Calculated properties

(010) BaIn₄Sb₂ surface [#12], slab thickness = 12.7 Å / mTASK / density of states within about 0.2 eV of the Fermi level 0.304 states/eV per atom